HSE06 gives a 2D sheet of PtMn3S8 in #166 (1 layer) a computed E_g of 0.92 eV.